| Formula | System | Functional | Remark | ΔE_tot w.r.t. AbA BaB stacking [meV per unit cell] | Interlayer distance between facing atomic planes [Å] | Dipole potential step (upper vacuum relative to lower vacuum) [mV] |
|---|---|---|---|---|---|---|
| bilayer of MoSSe (Se-Mo-S from the bottom) on WSe2 in AbA AcA stacking | sites lettered from the bottom, anions in capitals, strained to a common lattice | LDA | not checked against measurements | 73.40 | 3.765 | -727.0 |